Calculated properties

crystal & symmetry & system & method & result \\
\hline
trigonal Mn4Fe2Ga3 & No. 164 & (01-13)-oriented surface & r2SCAN & work function Φ 4.54 eV \\
CaCuAs2O7 & P21/c & - & r2SCAN & ΔHf -1.70 eV/atom \\
orthorhombic Hf3CN2 & No. 71 & isolated Au solute atom & r2SCAN & solution energy of Au 3.82 eV; solution energy of Au at the solubility limit 3.84 eV; change in crystal volume on incorporating a single gold impurity 5.4 Å^3 \\
α-AgSbS2 & No. 15 & neutral Va_S defect, S-rich & r2SCAN+rVV10 & E_f 1.53 eV \\
orthorhombic CsIn3O5 & No. 62 & (101)-oriented surface & r2SCAN & H2O adsorption energy at a metal or metalloid cation site -1.19 eV; NH3 adsorption energy at a metal or metalloid cation site -0.80 eV; relative energy of adsorption ΔEad(H2O) − ΔEad(NH3) at a surface metal or metalloid ion -0.39 eV \\
CuGa3As2Te2 & P-4m2 & - & r2SCAN+rVV10 & calculated band gap 0.37 eV \\
orthorhombic KNbN2 & No. 61 & (102)-oriented surface & r2SCAN & valence band maximum below the vacuum level 3.04 eV \\
tetragonal VPd6Au & No. 123 & - & r2SCAN & density 12.28 g cm⁻³; formation energy ΔEcp relative to the most competing phases -8 meV atom⁻¹; cohesive energy per atom 4.29 eV/atom; DOS(EF) 0.99 per eV per atom \\